{"compound": "N8 Nb3 Ta1 Zr4", "space_group": "Amm2", "system": "sulfur-for-nitrogen substitution (S_N) (next to 3 Nb, 1 Ta and 2 Zr), 1/16 substitution", "method": "WC", "DOS near E_F (about ±0.4 eV) [states/eV per atom]": 0.404}